AbbA BccB stacking of GaSe-type Ga2SeTe (Te-Ga-Ga-Se from the bottom) on GaSe-type Ga2SeTe (Se-Ga-Ga-Te from the bottom), sites lettered from the bottom, anions in capitals by optB86b-vdW (remark: not checked against measurements; sensitive to the choice of valence shells) -> interlayer spacing between the facing atomic planes 3.463 Å